Task: estimate the r²SCAN result for tetragonal TlCu2Se2 (I4/mmm, #139).
Answer: shear modulus 18 GPa and elastic modulus 46 GPa

Q: What does r²SCAN give for the (210) surface plane of tetragonal Ta2NbB2 (P4/mbm, #127)?
A: The surface energy is 3.45 J m-2.

Task: estimate the r²SCAN+U result for K2Ni2O3 (P21/c).
Answer: magnetic moment 0.00 μ_B/atom

Task: estimate the the Bethe-Salpeter equation (on r²SCAN's bands) result for ferroelectric sodium nitrite.
Answer: BSE binding energy of the lowest singlet exciton 4.425 eV, E(first bright exciton) − E(S_1) 2854 meV, energy of the first non-dark singlet exciton relative to the lowest singlet 0.000 meV, total oscillator strength of the first bright excitonic transition 0.22 per nm³, first bright exciton's oscillator strength in its most strongly absorbed polarisation 0.7 per nm³ and energy of the lowest singlet exciton relative to the lowest triplet 1071.0 meV

Q: What does r²SCAN give for orthorhombic NaBaH2F (Pnma, #62)?
A: The calculated band-gap energy is 3.59 eV.

Q: What does r²SCAN give for V6PdBe (Pm-3)?
A: The largest atomic magnetic moment is 0.57 Bohr magnetons, the saturation magnetization is 0.00 T, the absolute value of the spin polarization at E_F is 0.00 % and the energy advantage of parallel spin alignment over the best alternative arrangement is -5 meV per magnetic atom.

Q: What does HSE06 give for tetragonal LaTeCl (P4/nmm, #129)?
A: The cell volume per atom is 28.5 Å^3/atom.

Task: estimate the Boltzmann equation in PET-MAD, on a structure that the potential relaxed and DFT didn't result for tetragonal ZnGe5As2 (P-4m2, #115) (temperature: 300).
Answer: mean relative phonon linewidth at 300 K (BTE, machine-learning potential) 0.59 %, coherence fraction κ_C/κ_L at 300 K (MLIP, BTE) 0.44 %, fraction of the scattering of heat-carrying phonons arising from four-phonon (4ph) processes at 300 K in a Boltzmann transport calculation with a machine learning interatomic potential (MLIP) 8.5 % and MLIP-BTE mean free path Λ_50 at 50% thermal conductivity accumulation at 300 K 170.3 nm

Q: What does r²SCANh give for cubic Ru2SiO4 (Fd-3m, #227)?
A: The calculated band-gap energy is 1.18 eV.

Task: estimate the r²SCAN result for orthorhombic Mn3Al2Si4 (Cmcm, #63).
Answer: largest atomic magnetic moment 1.48 Bohr magnetons, saturation magnetization 0.00 T and absolute value of the spin polarization at E_F 0.00 %

Task: estimate the HSE06 result for orthorhombic CdZrSnS4 (Imma, #74).
Answer: calculated band-gap energy 0.00 eV

Q: What does HSE06 give for orthorhombic Ba9Cd4Sb8Te (Pmc21, #26)?
A: The calculated lowest direct bandgap is 0.54 eV.

Task: estimate the r²SCAN result for orthorhombic AlAsO4 (aluminum arsenate) (Cmcm, #63).
Answer: maximum directional lattice thermal conductivity at 300 K from the Boltzmann transport equation with r2SCAN 22.02 W/m-K

Task: estimate the r²SCAN result for the (010) surface plane of orthorhombic ordered Sn0.5Ge0.5O2 (Cmmm, #65).
Answer: surface energy 1.32 J m-2

Task: estimate the r²SCAN+rVV10 result for the (131) surface of MgCdSb4 (F222) (remark: may be polar).
Answer: surface energy 0.56 J m-2

Task: estimate the r²SCAN result for the (001) surface plane of tetragonal ordered Zr0.5Ti0.5N (I41/amd, #141).
Answer: vacuum work function 2.33 eV